1. thermal ALD of RuAl on Al-terminated RuAl(100) from Ru(dmbd)(CO)3, then Al(CH3)2Cl, then H2, doses: 10 Pa for 2 s then 100 Pa for 10 s then 100 Pa for 10 s, with 5 s purges, dmbd: 2,3-dimethylbutadiene: a mean-field microkinetic model on r²SCAN+rVV10//rev-vdW-DF2 (worse than guessing on published processes) (remark: this model missed its lab check; growth from the precursor alone may be false; the model has no sink for the precursor's carbon, so any that stays limits growth; no growth of RuAl, with solid C favoured; that may be false, as this functional puts deposition too far uphill) net growth per cycle of aluminum at a deposition temperature of 100 °C 0.00 atoms/nm², net growth per cycle of ruthenium at a deposition temperature of 100 °C 0.00 atoms/nm²
2. thermal ALD of NiAl on Al/Ni-terminated NiAl(110) from Ni(EtCp)2, then Al(CH3)3, then H2, doses: 10 Pa for 2 s then 100 Pa for 10 s then 100 Pa for 10 s, with 5 s purges: a mean-field microkinetic model on r²SCAN+rVV10//rev-vdW-DF2 (worse than guessing on published processes) (remark: this model missed its lab check; growth from the precursor alone may be false; the model has no sink for the precursor's carbon, so any that stays limits growth; no growth of NiAl, with solid Al4C3 favoured; that may be false, as this functional puts deposition too far uphill; not yet steady) net growth per cycle of aluminum at a deposition temperature of 200 °C 0.047 atoms/nm², net growth per cycle of nickel at a deposition temperature of 200 °C 0.013 atoms/nm²